DFT results

r2SCAN meta-GGA gives Ba<sub>2</sub>CN<sub>2</sub>Cl<sub>2</sub> [C2/m] an energy of formation of -1.86 eV per atom.
DFT-LDA gives MgZn2O3 [P3m1] an energy of formation of -2.09 eV per atom.
LAK predicts that ordered In<sub>0.25</sub>Al<sub>0.75</sub>As<sub>0.5</sub>Sb<sub>0.5</sub> [R3m] (remark: doubtful: it includes the strain energy of another functional's geometry) has an energy of formation of -0.35 eV per atom.
DFT-LDA gives Al2AsSb [P3m1] an energy of formation of -0.30 eV per atom.
MS2 gives TaTiSi<sub>3</sub>C<sub>5</sub> [P3m1] (remark: doubtful: it includes the strain energy of another functional's geometry) an energy of formation of 0.02 eV per atom.
HSE06 hybrid DFT predicts that TaCsF<sub>3</sub> [Pm-3m] has an energy of formation of -1.76 eV per atom.
MACE-MPA-0 (machine-learned potential) predicts that In<sub>2</sub>Ca<sub>2</sub>O<sub>5</sub> [I-42m] has an energy of formation of -2.21 eV per atom.
RPA@PBEsol gives α-PtTi (remark: doubtful: it includes the strain energy of another functional's geometry) an energy of formation of -0.97 eV per atom.